First-principles data

amorphous Ta2O5 with 4.7 OH per nm², (1-ethyl-1,4-cyclohexadiene)(ethylbenzene)ruthenium adsorbed, 1.27 nm² cell by r2SCAN+rVV10 (remark: not checked against measurements; one patch of a glass that a learned potential made; the slab has a lower form) -> E_ads of the molecule (negative = bound) -1.47 eV
dried amorphous SiO2 surface exposing strained Si sites (free OH density 1.4 nm⁻²), MoO2Cl2 adsorbed on a full inhibitor layer of aniline (bound by aniline → C6H6N* + H*; 1.4 per nm²), less one molecule per cell,, supercell area of 1.45 nm² by optB88-vdW//r2SCAN+rVV10 (remark: not checked against measurements; one patch of a glass that a learned potential made; the slab has a lower form) -> E_ads of the molecule (negative = bound) -0.91 eV
a-Al2O3 with an OH site density of 7.2 sites/nm², MoF6 adsorbed on a full inhibitor layer of (dimethylamino)trimethylsilane (bound by SiMe3(NMe2) + H* → SiC3H9* + C2H7N; 2.7 per nm²), less one molecule per cell,, supercell area of 1.11 nm² by rev-vdW-DF2//r2SCAN+rVV10 (remark: not checked against measurements; one patch of a glass that a learned potential made; the slab has a lower form) -> E_ads of the molecule (negative = bound) -0.71 eV
NH2/NH-terminated amorphous Si3N4 (4.3 NH2/nm², 4.3 NH/nm²), H2O adsorbed on a full inhibitor layer of methanesulfonic acid (bound by MeSO3H + NH2* → CH3SO3* + NH3; 3.4 per nm²), supercell area of 1.16 nm² by r2SCAN+rVV10 (remark: this method missed its lab check on layers' densities and losses; one patch of a glass that a learned potential made; the slab has a lower form) -> E_ads of the molecule (negative = bound) -0.62 eV
Mo native oxide, modeled as a-MoO3 with 4.1 OH/nm², HfCl4 adsorbed on a full inhibitor layer of 3-hexyne (bound by hexyne + H* → C6H11*; 2.7 per nm²), supercell area of 1.46 nm² by rev-vdW-DF2//r2SCAN+rVV10 (remark: not checked against measurements; one patch of a glass that a learned potential made) -> E_ads of the molecule (negative = bound) -0.79 eV
amorphous HfO2 with 6.7 OH per nm², tetrakis(dimethylamido)hafnium adsorbed on a full inhibitor layer of methanesulfonic acid (bound by MeSO3H + OH* → CH3SO3* + H2O; 4.2 per nm²), 1.19 nm² cell by ωB97M-V//r2SCAN+rVV10 (remark: not checked against measurements; one patch of a glass that a learned potential made) -> E_ads of the molecule (negative = bound) -1.05 eV
bare W(110), SiH2I2 adsorbed on a full inhibitor layer of butanethiol (bound by BuSH → C4H9* + S* + ½ H2; 2.7 per nm²), less one molecule per cell,, 1.48 nm² cell by optB88-vdW//r2SCAN+rVV10 (remark: not checked against measurements) -> E_ads of the molecule (negative = bound) -2.80 eV
OH-covered Cu2O(100) (5.6 bridging OH per nm²), a model for native Cu oxide, methoxo(methyl)bis(methylcyclopentadienyl)hafnium adsorbed, supercell area of 1.43 nm² by HSE06-D3(BJ)//r2SCAN+rVV10 (remark: not checked against measurements) -> E_ads of the molecule (negative = bound) -1.33 eV
TiN(100) (clean surface), tricarbonyl(trimethylenemethane)ruthenium adsorbed, supercell area of 1.16 nm² by RPBE//r2SCAN+rVV10 (remark: not checked against measurements) -> E_ads of the molecule (negative = bound) 0.62 eV
clean Cu(111), tricarbonyl(cycloheptatriene)molybdenum adsorbed, supercell area of 0.88 nm² by r2SCAN+rVV10 (remark: the adsorbed molecule has a nearly broken bond) -> E_ads of the molecule (negative = bound) -1.42 eV
a-TiO2 with an OH site density of 4.1 sites/nm², H2 adsorbed on a full inhibitor layer of butylphosphonic acid (bound by BuPO3H2 + OH* → PC4H10O3* + H2O; 3.4 per nm²), supercell area of 1.46 nm² by r2SCAN+rVV10 (remark: this method missed its lab check on layers' densities and losses; one patch of a glass that a learned potential made) -> E_ads of the molecule (negative = bound) -0.10 eV
hydroxylated monoclinic ZrO2(-111), with 4.5 bridging OH per nm², carrying the product of Mo(CO)6 → Mo(CO)5* + CO, H2 adsorbed, 1.33 nm² cell by r2SCAN+rVV10 (remark: not checked against measurements) -> E_ads of the molecule (negative = bound) -0.21 eV